Computed values

Nb2W2Co3 in P6/mmm by r²SCAN => net magnetic moment μ 0.00 μB/atom
Rb3Ag2AuP2 in C2/m by r²SCAN => net magnetic moment μ 0.00 μB/atom
Cs2CuO2 in Ibam by r²SCAN (remark: the magnetic order is undecided) => net magnetic moment μ 0.20 μB/atom
LaPtAl2 in Cmcm by GGA-PBE => net magnetic moment μ 0.00 μB/atom
AuBrF in Ibam by rev-vdW-DF2 => net magnetic moment μ 0.00 μB/atom
TlFeO2 in R-3c by r2SCAN+U => net magnetic moment μ 0.00 μB/atom
NiAs-type CrSe by r²SCAN => net magnetic moment μ 2.00 μB/atom
Ti6BiSb in Pm-3 by GGA-PBE => net magnetic moment μ 0.00 μB/atom
LuCdAl in P6_3mc by r²SCAN => net magnetic moment μ 0.00 μB/atom
RbFeCl3 in C2/c by r2SCAN+U => net magnetic moment μ 0.00 μB/atom
Tl3SbO3 in P31m by rev-vdW-DF2 => net magnetic moment μ 0.00 μB/atom
MgIr5B3 in Imm2 by r²SCAN => net magnetic moment μ 0.00 μB/atom
Y3Pd2 in R-3 by r²SCAN => net magnetic moment μ 0.00 μB/atom
LuCoGe3 in Cmmm by r²SCAN => net magnetic moment μ 0.00 μB/atom
YCuTi2S6 in R-3 by r2SCAN+rVV10 => net magnetic moment μ 0.00 μB/atom
Cr2AsO6 in P312 by r²SCAN (remark: the magnetic order is undecided) => net magnetic moment μ 0.56 μB/atom
MnFeAl4 in F222 by r²SCAN => net magnetic moment μ 0.17 μB/atom
KCdInSb2 in I-4m2 by HSEsol => net magnetic moment μ 0.00 μB/atom
BaFe2GeP in I4mm by r²SCAN => net magnetic moment μ 0.00 μB/atom
GdRu5Si3B in P4/nmm by r²SCAN => net magnetic moment μ 0.60 μB/atom
Bi4Fe6O15 in R3m by r2SCAN+rVV10 => net magnetic moment μ 0.00 μB/atom
YMo3O6 in R3 by r2SCAN+U => net magnetic moment μ 0.30 μB/atom
Cs3SbS3 in R3m by r²SCAN => net magnetic moment μ 0.00 μB/atom
CoMnIn2O6 in R3 by r2SCAN+U => net magnetic moment μ 0.60 μB/atom
Rb4Fe10O17 in P1 by r²SCAN => net magnetic moment μ 0.32 μB/atom
SrEuMgNbO6 in Cm by r²SCAN => net magnetic moment μ 0.60 μB/atom
BiMgS2Br in C2/m by r²SCAN => net magnetic moment μ 0.00 μB/atom
BaNi2Ru2B4 in P-4 by GGA-PBE => net magnetic moment μ 0.00 μB/atom
MnSO4 in I-4 by r2SCAN+U => net magnetic moment μ 0.00 μB/atom
Cs2NaGaF6 in Fm-3m by GGA-PBE => net magnetic moment μ 0.00 μB/atom
VReCl6 in P31m by r2SCAN+rVV10 => net magnetic moment μ 0.00 μB/atom
Bi3SbTe3 in R3m by r2SCAN+rVV10 => net magnetic moment μ 0.00 μB/atom